Computed values

Within HSE, a pair made of Sr incorporated on the Hf sublattice and La incorporated on the Hf sublattice (SrHf–LaHf) in ordered Hf<sub>0.5</sub>Zr<sub>0.5</sub>O<sub>2</sub> [Pc, No. 7] (modeled as an ordered alloy) (remark: the host may rearrange around La_Hf–Sr_Hf(-1)) is found to have a binding energy (La<sub>Hf</sub>′ + Sr<sub>Hf</sub><sup>×</sup> → (La<sub>Hf</sub>-Sr<sub>Hf</sub>)′, positive if bound) of -0.03 eV.
Within HSE, a pair made of Mg incorporated on the Ga sublattice and C incorporated on the O sublattice (MgGa–CO) in β-Ga<sub>2</sub>O<sub>3</sub> (remark: C_O–Mg_Ga(+5) has rearranged away from the named sites; C_O–Mg_Ga(+5) may not be converged; the host may rearrange around C_O–Mg_Ga(+5); C_O(+5) may not be converged) is found to have a binding energy (C<sub>O</sub><sup>•••••</sup> + Mg<sub>Ga</sub><sup>×</sup> → (C<sub>O</sub>-Mg<sub>Ga</sub>)<sup>•••••</sup>, positive if bound) of 3.95 eV.
Ta on Sn's site next to a vacancy of Sn in rutile SnO2 [P42/mnm] was studied in r²SCAN (remark: Ta_Sn–v_Sn can rearrange into a lower defect; v_Sn(-4) may not be converged; v_Sn can rearrange into a lower defect), where its binding energy (Ta<sub>Sn</sub><sup>•</sup> + Va<sub>Sn</sub>′′′′ → (Ta<sub>Sn</sub>-Va<sub>Sn</sub>)′′′, positive if bound) equals 2.98 eV.
A pair made of S incorporated on the O sublattice and S incorporated on the O sublattice (SO–SO) in baddeleyite-type HfO<sub>2</sub> was studied in HSE (remark: the host may rearrange around S_O–S_O(+8); S_O–S_O(+8) may not be converged; S_O(+8) may not be converged; a level of S_O–S_O may be missing), where its binding energy (Fermi level at the host's own trapped hole's level, positive if bound) equals -6.44 eV.
A pair made of a vacant B site and S incorporated on the N sublattice (VB–SN) in c-BN was studied in PBE0 (remark: v_B(-3) may not be converged), where its binding energy (S<sub>N</sub><sup>•</sup> + Va<sub>B</sub>′′′ → (S<sub>N</sub>-Va<sub>B</sub>)′′, positive if bound) equals 4.39 eV.
Within HSE, a pair made of S incorporated on the N sublattice and O incorporated on the N sublattice (SN–ON) in AlN is found to have a binding energy (O<sub>N</sub><sup>•</sup> + S<sub>N</sub><sup>•</sup> → (O<sub>N</sub>-S<sub>N</sub>)<sup>••</sup>, positive if bound) of -0.46 eV and a binding energy (O<sub>N</sub>′ + S<sub>N</sub><sup>•</sup> → (O<sub>N</sub>-S<sub>N</sub>)<sup>×</sup>, positive if bound) of 1.23 eV.
A pair made of S at a substitutional site and N at a substitutional site (SC–NC) in C [Fd-3m, No. 227] was studied in HSE (remark: N_C–S_C(-1) has rearranged away from the named sites), where its binding energy (E<sub>F</sub> at the CBM, positive if bound) equals 3.06 eV.
A pair made of F in an interstitial position and Al incorporated on the Zr sublattice (F<sub>i</sub>–Al<sub>Zr</sub>) in monoclinic ZrO<sub>2</sub> [P2<sub>1</sub>/c, No. 14] was studied in HSE (remark: Al_Zr–F_i(0) can rearrange into a lower defect; Al_Zr–F_i can rearrange into a lower defect; the host may rearrange around F_i(0); F_i can rearrange into a lower defect), where its binding energy (neutral pair from neutral constituents, positive if bound) equals 2.02 eV.
A pair made of an O interstitial and an O interstitial (O<sub>i</sub>–O<sub>i</sub>) in alpha-Al<sub>2</sub>O<sub>3</sub> [R-3c, No. 167] was studied in HSE, where its binding energy (O<sub>i</sub><sup>•</sup> + O<sub>i</sub><sup>•</sup> → (O<sub>i</sub>-O<sub>i</sub>)<sup>••</sup>, positive if bound) equals 0.28 eV, its binding energy (O<sub>i</sub><sup>×</sup> + O<sub>i</sub><sup>•</sup> → (O<sub>i</sub>-O<sub>i</sub>)<sup>•</sup>, positive if bound) equals 0.54 eV, its binding energy (O<sub>i</sub><sup>×</sup> + O<sub>i</sub><sup>×</sup> → (O<sub>i</sub>-O<sub>i</sub>)<sup>×</sup>, positive if bound) equals 0.40 eV and its binding energy (O<sub>i</sub>′′ + O<sub>i</sub><sup>×</sup> → (O<sub>i</sub>-O<sub>i</sub>)′′, positive if bound) equals 0.80 eV.
A pair made of K in an interstitial position and C incorporated on the Si sublattice (K<sub>i</sub>–C<sub>Si</sub>) in alpha-quartz SiO<sub>2</sub> was studied in r²SCAN (remark: the host may rearrange around C_Si–K_i(-1); the host may rearrange around K_i(-1)), where its binding energy (C<sub>Si</sub><sup>×</sup> + K<sub>i</sub>′ → (C<sub>Si</sub>-K<sub>i</sub>)′, positive if bound) equals 2.46 eV.
Within HSE, Al on Ga's site next to interstitial Ga in wurtzite GaN [P63mc] (remark: the host may rearrange around Al_Ga–Ga_i(+1)) is found to have a binding energy (Al<sub>Ga</sub><sup>×</sup> + Ga<sub>i</sub><sup>•</sup> → (Al<sub>Ga</sub>-Ga<sub>i</sub>)<sup>•</sup>, positive if bound) of 0.06 eV.
Within HSE, a pair made of a lattice vacancy and Bi at a substitutional site (VSi–BiSi) in Si is found to have a binding energy (Bi<sub>Si</sub><sup>•</sup> + Va<sub>Si</sub><sup>×</sup> → (Bi<sub>Si</sub>-Va<sub>Si</sub>)<sup>•</sup>, positive if bound) of 1.38 eV and a binding energy (Bi<sub>Si</sub><sup>•</sup> + Va<sub>Si</sub>′ → (Bi<sub>Si</sub>-Va<sub>Si</sub>)<sup>×</sup>, positive if bound) of 1.90 eV.